compound  space group  functional  result  measured
AgTaCl7  P1  r2SCAN+rVV10  formation energy -1.3 eV/atom  -
PdPtAu  Pmma  DFT (r2SCAN)  atomic volume 16 Å3/atom  -
TiV3C4  Pm-3m  DFT (r2SCAN)  formation energy -0.6 eV/atom  -
RbLiSb2O6  R-3  r2SCAN+rVV10  net spin moment 0.0 μB/atom  -
BaGa2GeS6  P1  DFT (r2SCAN)  theoretical bandgap energy 3.2 eV  BaGa2GeS6 (trigonal, R3): band gap 3.26 eV
boric oxide  P2_1/m  r2SCAN+rVV10  mass density 2.09 g/cm^3; energy above the convex hull of competing phases 49 meV/atom; cohesive energy 6.76 eV/atom  B2O3 (amorphous): density 1.84 g/cm³ (commercial glass, from specific gravity); B2O3 (hexagonal, P3121): cohesive energy 6.4718 eV per atom (0 K)
In2GaF5  P4/mmm  DFT (r2SCAN)  r2SCAN electronic dielectric constant 3.10  -
1T-silicon ditelluride  P-3m1  r2SCAN+D4  atomic volume 28 Å3/atom  -